Computed values

## MnCoPt3Pd3 (space group #115)
revTPSS results
density of states within about 0.2 eV of the Fermi level: 0.989 states/eV per atom
spin polarisation near the Fermi level: -10.17 %
largest spin moment on one atom: 3.841 μB